Computed values

Zr₁₅Ni₁₆Sn₁₄Sb₂ [Fmm2, no. 42]
functional: DFT-r2SCAN
modulus of elasticity in shear: 62 GPa
elastic modulus: 161 GPa

VFePt₂ [P4/mmm, no. 123]
functional: DFT-r2SCAN
modulus of elasticity in shear: 120 GPa
elastic modulus: 309 GPa